Calculated properties

PET-OMAD-S+D3(BJ) (machine-learned potential) predicts that InGa2N3 (space group #156) ((0001) in-plane biaxial strain of +2%) has an atomic volume of 12.8 Å³ per atom.